Calculations on rock-salt barium sulphide with PBE yield a clamped-ion dielectric permittivity ε(∞) of 4.74. Experimentally, BaS (Fm-3m) has an electronic permittivity of 4.5 (rock-salt).
With HSEsol, we obtain for rock-salt BaO [Fm-3m] a clamped-ion dielectric permittivity ε(∞) of 3.73. Experiment gives it an electronic permittivity of 3.8 (rock-salt).
With r2SCANh, we obtain for monoclinic gallia a clamped-ion dielectric permittivity ε(∞) of 3.60. Measurements on Ga2O3 (C2/m) find an electronic permittivity of 3.72 (square of refractive index).
With BLYP, we obtain for baryte (barium sulfate) a clamped-ion dielectric permittivity ε(∞) of 2.73.
With PBE, we obtain for KTiO(AsO4) (potassium titanyl arsenate) [Pna2_1] a clamped-ion dielectric permittivity ε(∞) of 3.72.
Calculations on stibnite-type bismuth trisulfide with r²SCAN yield a clamped-ion dielectric permittivity ε(∞) of 10.9. When it is measured, the electronic permittivity is 10.9 (orthorhombic).
With PBEsol, we obtain for Bi12GeO20 [I23] (structure relaxed at the r²SCAN level) (remark: on the structure from r²SCAN) a clamped-ion dielectric permittivity ε(∞) of 6.29.
With HSE06, we obtain for T′-phase neodymium cuprate (structure relaxed at the r²SCAN level) (remark: on the structure from r²SCAN) a clamped-ion dielectric permittivity ε(∞) of 4.72.
With r²SCAN, we obtain for chalcopyrite ZGP (based on the r²SCAN-rVV10 crystal structure) a clamped-ion dielectric permittivity ε(∞) of 10.5. Experimentally, it has an electronic permittivity of 10.07 (chalcopyrite).
Calculations on B1 lead(II) selenide with HSE06 yield a clamped-ion dielectric permittivity ε(∞) of 16.2. When it is measured, the electronic permittivity is 25.2 (NaCl type, 77 K).
With HSE06, we obtain for LiMnPO4 [Pnma] (on the r2SCAN+rVV10 structure) (remark: on the structure from r²SCAN+rVV10) a clamped-ion dielectric permittivity ε(∞) of 2.82.
With revPBE, we obtain for SmScO3 [Pnma] a clamped-ion dielectric permittivity ε(∞) of 4.80.